Computed values

Y3Rh4In7 (space group P-1), neutral Rh-on-In antisite (site 2 of 4), 28-atom cell, from the pure elements / r2SCAN meta-GGA / defect formation energy 0.5 eV
Mo₁₄WTa (space group P4/mmm), neutral tantalum-on-molybdenum antisite (site 2 of 5), 32-atom cell, μ_i = μ_i(pure element) / DFT (PBEsol) / defect formation energy -0.5 eV
Al₂S₃ (aluminium sulphide) (space group I4₁md), neutral aluminum-on-sulfur antisite (2-fold site), S-rich limit, 40-atom supercell / HSE06 hybrid DFT / defect formation energy 7.4 eV
PtNb (space group P4/mmm), neutral oxygen interstitial, Nb-rich limit, 32-atom supercell / DFT (PBEsol) / defect formation energy -1.5 eV
Fe5Co3Pt8 (space group Pm), neutral Co-on-Fe antisite (site 4 of 5), 32-atom cell, from the pure elements / HSE06 hybrid DFT (remark: doubtful: it includes the strain energy of another functional's geometry) / defect formation energy 0.2 eV
ZnCu₂Zr (space group Fm3̄m), neutral vacancy on the zirconium sublattice, 32-atom cell, μ_i = μ_i(pure element) / r2SCAN meta-GGA / defect formation energy 1.9 eV
Ga₃In₅TeSe₇ (space group Pm), neutral selenium-on-gallium antisite (site 3 of 3), 32-atom cell, μ_i = μ_i(pure element) / vdW-DF2 (remark: doubtful: it includes the strain energy of another functional's geometry) / defect formation energy 2.3 eV
IrPt2Al3 (space group I4/mmm), neutral Al vacancy (next to 4 Al, 2 Ir and 6 Pt), 24-atom cell, from the pure elements / PET-OMat-S (machine-learned potential) / defect formation energy 1.6 eV
Sr₂CuO₂Cl₂ (SCOC) (space group I4/mmm), neutral vacancy on the strontium sublattice, 35-atom cell, μ_i = μ_i(pure element) / MACE-MPA-0 (machine-learned potential) / defect formation energy 6.2 eV
Sn₂TiWS₈ (space group C2/m), neutral vacancy on the sulfur sublattice (next to 2 Sn and 1 Ti), 24-atom cell, μ_i = μ_i(pure element) / PET-OMat-S (machine-learned potential) / defect formation energy 0.3 eV
Al₄Sc₃YN₈ (space group Cm), neutral vacancy on the aluminum sublattice (site 4 of 4), 48-atom cell, μ_i = μ_i(pure element) / DFT (PBEsol) (remark: doubtful) / defect formation energy 7.3 eV
AuCu3-type Tl₃Y, neutral yttrium-on-thallium antisite, Tl-rich limit, 32-atom supercell / WC (remark: doubtful: it includes the strain energy of another functional's geometry) / defect formation energy 0.9 eV
Al₄FeSc₂Si₂ (space group I4/mmm), neutral argon interstitial, 36-atom cell, μ_i = μ_i(pure element) / r2SCAN meta-GGA / defect formation energy 6.6 eV
NbMo2Pt (space group P42/mmc), neutral Nb vacancy, 32-atom cell, from the pure elements / PET-OMAD-S (machine-learned potential) / defect formation energy 2.4 eV
LaTeO4F (space group C2/m), neutral O vacancy (site 1 of 3), 28-atom cell, from the pure elements / MACE-MPA-0 (machine-learned potential) / defect formation energy 0.8 eV
Ti₄Si₃Ge (space group P2/m), neutral vacancy on the silicon sublattice (site 3 of 3), 32-atom cell, μ_i = μ_i(pure element) / DFT (PBEsol) / defect formation energy 2.4 eV
Y3Co2Al9 (space group Immm), neutral C interstitial, 28-atom cell, from the pure elements / rev-vdW-DF2 (remark: doubtful: it includes the strain energy of another functional's geometry) / defect formation energy 0.2 eV
W3MoS6Te2 (space group P3m1), neutral Te vacancy (next to 3 W), 36-atom cell, from the pure elements / MACE-MPA-0+D3(BJ) (machine-learned potential) / defect formation energy 1.0 eV
AgBaF₅ (space group P1̄), neutral vacancy on the fluorine sublattice (site 2 of 5), 28-atom cell, μ_i = μ_i(pure element) / r2SCAN meta-GGA / defect formation energy 2.1 eV
MoNbSe₄ (space group R3m), neutral niobium self-interstitial, 24-atom cell, μ_i = μ_i(pure element) / rVV10 / defect formation energy 0.8 eV
AlInP₂ (space group Pmm2), neutral vacancy on the phosphorus sublattice (site 3 of 6), 24-atom cell, μ_i = μ_i(pure element) / DFT (PBEsol) / defect formation energy 3.1 eV
La₂SbSe (space group P4/mmm), neutral vacancy on the lanthanum sublattice (next to 2 Sb and 4 Se), 32-atom cell, μ_i = μ_i(pure element) / r2SCAN meta-GGA / defect formation energy 2.7 eV
GaInSe₂ (space group P6̄m2), neutral indium-on-selenium antisite (site 1 of 4), 48-atom cell, μ_i = μ_i(pure element) / rVV10 / defect formation energy 2.3 eV
Zn₃Zr₂ (space group P4/mbm), neutral vacancy on the zinc sublattice (9-fold site), Zr-rich limit, 30-atom supercell / DFT (PBEsol) / defect formation energy 1.3 eV
SnY₅Te₄ (space group I4/m), neutral yttrium-on-tellurium antisite, 30-atom cell, μ_i = μ_i(pure element) / r2SCAN meta-GGA / defect formation energy 5.7 eV
In₈Mg₄Ba (space group C2/m), neutral hydrogen interstitial, 26-atom cell, μ_i = μ_i(pure element) / r2SCAN meta-GGA / defect formation energy 0.3 eV
RbK3Au2P2 (space group Pm), neutral Au-on-Rb antisite, 32-atom cell, from the pure elements / r2SCAN meta-GGA / defect formation energy 0.6 eV
Rh₆MgSi₄ (space group P6̄m2), neutral vacancy on the rhodium sublattice (4-fold site), 33-atom cell, μ_i = μ_i(pure element) / mBEEF (remark: doubtful: it includes the strain energy of another functional's geometry) / defect formation energy 2.1 eV
Ti₃B₂ (space group P4/mbm), neutral vacancy on the titanium sublattice (12-fold site), B-rich limit, 30-atom supercell / GAM / defect formation energy 2.4 eV
MoIr5Al4 (space group P4/mmm), neutral Al-on-Mo antisite, 40-atom cell, from the pure elements / PET-OMat-S (machine-learned potential) / defect formation energy -0.1 eV
Mg₂V₂O₇ (magnesium pyrovanadate) (space group C2/c), neutral vacancy on the vanadium sublattice, 44-atom cell, μ_i = μ_i(pure element) / r2SCAN meta-GGA / defect formation energy 12.6 eV
Mo₃WSe₂Te₆ (space group Cm), neutral vacancy on the selenium sublattice (site 1 of 2), 24-atom cell, μ_i = μ_i(pure element) / optB88-vdW (remark: doubtful: it includes the strain energy of another functional's geometry) / defect formation energy 3.4 eV